A surface Cu atom (bonded to 9 Cu, and to P of the adsorbate; 0.1 Å above the adsorbate-free surface's top heavy atom) beside reacted PCl3 (split into P (on Cu) and 3 × Cl (on Cu)) on bare Cu(111) (coverage 1.14 per nm²) was studied in r2SCAN on r2SCAN+rVV10 geometries (remark: other products may be lower), where its Cu Bader charge (ground state) equals 0.07 e and its Bader atomic charge q(Cu) in the core-hole final state, hole charge counted equals 0.56 e.